DFT results

formula, space group, theory, result
Ti6FeCo, "Amm2, No. 38", r2SCAN meta-GGA, log moment slope with log volume 6.42; hydrostatic bulk modulus 113 GPa
Ti6CN3, "P2_1/m, No. 11", r2SCAN meta-GGA, interband ε2 (0.5 eV) 59; interband ε2 (0.75 eV) 46; interband ε2 (1 eV) 35; interband ε2 (1.25 eV) 29; interband ε2 (1.5 eV) 26; interband ε2 (2 eV) 20